Task: estimate the TPSS result for O substituting for F in Rb2KVF6 (Fm-3m) (16.7% O).
Answer: total spin moment m_s of the cell 1 Bohr magnetons and maximum atom-resolved spin moment 0.999 Bohr magnetons

Q: What does revPBE give for Hg on the Al site in ordered InGa0.5Al0.5O3 (R3) (1 out of 4)?
A: The total spin moment m_s of the cell is 1 Bohr magnetons and the maximum atom-resolved spin moment is 0.164 Bohr magnetons.

Task: estimate the GGA-PBE result for a neutral Nb interstitial in ScPb2NbO6 (Amm2) (30-atom supercell) (remark: doubtful: the moment doesn't fit the electron count, so bands are partly filled on this k-mesh).
Answer: total spin moment m_s of the cell 0.876 Bohr magnetons and maximum atom-resolved spin moment 0.519 Bohr magnetons

Task: estimate the GGA-PBE result for Cd substituting for Al (4-fold site) in Al2NP (P3m1) (5.56% Cd) (remark: doubtful: the moment doesn't fit the electron count, so bands are partly filled on this k-mesh).
Answer: total spin moment m_s of the cell 0.630 Bohr magnetons and maximum atom-resolved spin moment 0.056 Bohr magnetons

Task: estimate the PBE+D3 result for Cl on the Te site in ordered GaTe0.25Se0.5S0.25 (P2/m) (with 25% chlorine) (remark: doubtful).
Answer: total spin moment m_s of the cell 0.339 Bohr magnetons and maximum atom-resolved spin moment 0.097 Bohr magnetons

Task: estimate the r²SCAN result for a neutral F interstitial in rutile-type NiF2 (24-atom supercell) (remark: doubtful).
Answer: total spin moment m_s of the cell 0.092 Bohr magnetons and maximum atom-resolved spin moment 1.884 Bohr magnetons

Task: estimate the rSCAN result for a neutral vacancy on the Bi sublattice in K2AgBi (Cmcm) (32-atom supercell) (remark: doubtful).
Answer: total spin moment m_s of the cell 0.251 Bohr magnetons and maximum atom-resolved spin moment 0.007 Bohr magnetons

Q: What does GGA-PBEsol give for N on the O site (site 1 of 8) in ordered Zr0.25Ti0.75O2 (Cm) (1 out of 24)?
A: The total spin moment m_s of the cell is 1 Bohr magnetons.

Q: What does GGA-PBE give for a neutral vacancy on the Al sublattice in CdInAlO4 (R3m) (28-atom supercell)?
A: The total spin moment m_s of the cell is 3 Bohr magnetons and the maximum atom-resolved spin moment is 0.456 Bohr magnetons.

Q: What does mBJ give for B on the Si site (site 2 of 2) in ordered Sn0.25Ge0.25Si0.5O2 (P1) (1 out of 4)?
A: The total spin moment m_s of the cell is 1 Bohr magnetons and the maximum atom-resolved spin moment is 0.761 Bohr magnetons.

Q: What does DFT-LDA give for Si on the P site (next to 1 Al and 3 In) in ordered In0.5Al0.5P0.5As0.5 (R3m) (1 out of 8) (remark: doubtful)?
A: The total spin moment m_s of the cell is 0.385 Bohr magnetons and the maximum atom-resolved spin moment is 0.094 Bohr magnetons.

Task: estimate the revPBE result for N on the O site (next to 3 Ca and 3 Sr) in Sr2CaO3 (P-3m1) (biaxially strained by -2.4% in the (0001) plane ({111} in cubic notation), 16.7% replaced by nitrogen).
Answer: total spin moment m_s of the cell 1 Bohr magnetons and maximum atom-resolved spin moment 0.332 Bohr magnetons

Task: estimate the DFT-LDA result for a neutral vacancy on the Cl sublattice in PbFCl (Pmmn) (biaxial ε_∥ = -2% on (100), 24 atoms/cell).
Answer: total spin moment m_s of the cell 0.973 Bohr magnetons and maximum atom-resolved spin moment 0.089 Bohr magnetons

Q: What does GGA-PBE give for Mg on the Al site (site 1 of 2) in GaAl5N6 (P31m) (1 out of 15)?
A: The total spin moment m_s of the cell is 0.925 Bohr magnetons and the maximum atom-resolved spin moment is 0.123 Bohr magnetons.

Task: estimate the GGA-PBEsol result for Sn substituting for As (next to 4 Al) in InGaAl4As6 (P2) (1 in 12) (remark: doubtful).
Answer: total spin moment m_s of the cell 0.096 Bohr magnetons and maximum atom-resolved spin moment 0.025 Bohr magnetons

Q: What does PBE+D3(BJ) give for Nb on the vanadium site in WVS2Te2 (P-6m2) (1 out of 4)?
A: The total spin moment m_s of the cell is 0.024 Bohr magnetons and the maximum atom-resolved spin moment is 0.005 Bohr magnetons.